First-principles data

At the phonons alone in r2SCAN, at 300 K level, CsCl-type BePd shows a mean free path of electrons at 300 K in r2SCAN of 11.8 nm.